Formula & Space group & Functional & Result \\
\hline
F$_6$I$_2$Mo & Fmmm & optB86b-vdW & crystallographic density D$_x$ 3.63 g/cm^3; formation energy ΔE$_{cp}$ relative to the most competing phases 65 meV atom⁻¹; electronic DOS g(E$_F$) 0.50 per eV per atom \\
YPd5Be2 & I4/mmm & r2SCAN & crystallographic density D$_x$ 9.35 g/cm^3; formation energy ΔE$_{cp}$ relative to the most competing phases 36 meV atom⁻¹; cohesive energy (E$_{coh}$) 4.75 eV atom⁻¹; electronic DOS g(E$_F$) 0.27 per eV per atom \\
Ag$_2$LiMg & Fm$\bar{3}$m & r2SCAN & crystallographic density D$_x$ 6.06 g/cm^3; formation energy ΔE$_{cp}$ relative to the most competing phases 7 meV atom⁻¹; cohesive energy (E$_{coh}$) 2.44 eV atom⁻¹; electronic DOS g(E$_F$) 0.30 per eV per atom \\
PSiTh$_2$ & R$\bar{3}$m & PBEsol & crystallographic density D$_x$ 8.48 g/cm^3; electronic DOS g(E$_F$) 0.49 per eV per atom \\
AsTe$_3$Tl$_3$ & R3m & r²SCAN+rVV10 & crystallographic density D$_x$ 7.27 g/cm^3; cohesive energy (E$_{coh}$) 2.66 eV atom⁻¹ \\
Li$_2$Sn & I4/mmm & r2SCAN & crystallographic density D$_x$ 3.95 g/cm^3; formation energy ΔE$_{cp}$ relative to the most competing phases 22 meV atom⁻¹; cohesive energy (E$_{coh}$) 2.53 eV atom⁻¹; electronic DOS g(E$_F$) 0.21 per eV per atom \\
MoNO$_2$Sr & Pmma & r2SCAN & crystallographic density D$_x$ 6.08 g/cm^3; formation energy ΔE$_{cp}$ relative to the most competing phases -52 meV atom⁻¹; cohesive energy (E$_{coh}$) 5.72 eV atom⁻¹; electronic DOS g(E$_F$) 0.24 per eV per atom \\
Heusler Pd$_2$SbY & - & r2SCAN & crystallographic density D$_x$ 9.05 g/cm^3; formation energy ΔE$_{cp}$ relative to the most competing phases 118 meV atom⁻¹; cohesive energy (E$_{coh}$) 4.61 eV atom⁻¹; electronic DOS g(E$_F$) 0.29 per eV per atom \\